[GGA-PBEsol] NiClI, two-dimensional (2D) nanosheet, under an in-plane biaxial strain of -1%: magnetic moment per atom = 0.65 μB/atom
[r²SCAN] CuCrPbO4 (C2/m): magnetic moment per atom = 0.00 μB/atom
[DFT-LDA] Fe2CoNi (P4/mmm), (001) plane strained biaxially by +1%, remaining dimensions unchanged: magnetic moment per atom = 1.95 μB/atom
[GGA-PBEsol] Fe3CoPd4Ni4 (Pmm2), +0.8% biaxial strain in the (001) plane: magnetic moment per atom = 1.20 μB/atom